DFT results

## tantalum niobium arsenide TaNb2As [I-4], (1 0 0) surface plane, 10.3 Å thin film
GGA-PBEsol results
density of states within about 0.2 eV of the Fermi level: 0.817 states/eV per atom

## Ti-V compound TiV2 [I4/mmm]
BEEF-vdW results
density of states within about 0.2 eV of the Fermi level: 1.540 states/eV per atom
mean Fermi velocity: 2.639 10⁵ m/s

## Mg-Ir-Cu compound Mg3IrCu [Cmcm], (1 0 0) surface plane, 6.7 Å thin film
HSE06 results
remark: doubtful: the cell's symmetry or starting geometry may have kept it from a lower structure
density of states within about 0.2 eV of the Fermi level: 0.399 states/eV per atom

## titanium cobalt nickel silicide TiCoNi2Si2 [P21/m], (0 0 1) surface plane, 13.9 Å thin film
r²SCAN results
density of states within about 0.2 eV of the Fermi level: 0.636 states/eV per atom

## Ce2O2S [P-3m1], (11-20) surface, 3.9 Å film
GGA-PBEsol results
density of states within about 0.2 eV of the Fermi level: 2.731 states/eV per atom
spin polarisation near the Fermi level: 97.41 %
largest spin moment on one atom: 0.885 μB

## Mg2LaPd [Cmcm], (010) surface, 10.4 Å film
optB88-vdW results
density of states within about 0.2 eV of the Fermi level: 0.759 states/eV per atom

## Ti-Fe-Al compound Ti3Fe2Al [P4/mmm], (1 0 1) surface plane, 11.1 Å thin film
MS0 results
density of states within about 0.2 eV of the Fermi level: 0.445 states/eV per atom

## Ca-Rh-Al compound CaRh2Al2 [P4/mbm], (1 0 0) surface plane, 11.1 Å thin film
r²SCAN results
density of states within about 0.2 eV of the Fermi level: 0.375 states/eV per atom

## Zr3FeN [Cmcm]
SG4 results
density of states within about 0.2 eV of the Fermi level: 0.775 states/eV per atom

## Ta-Mo-Cr compound Ta3Mo4Cr [P4/mmm]
r²SCAN results
density of states within about 0.2 eV of the Fermi level: 0.499 states/eV per atom

## Sc-Ru-Ni compound Sc3Ru2Ni [P4/mmm], (1 1 0) surface plane, 4.5 Å thin film
vdW-DF3-opt2 results
density of states within about 0.2 eV of the Fermi level: 0.768 states/eV per atom

## Ta2CN [P-6m2], (11-20) surface plane, 7.4 Å thin film
LDA results
density of states within about 0.2 eV of the Fermi level: 0.601 states/eV per atom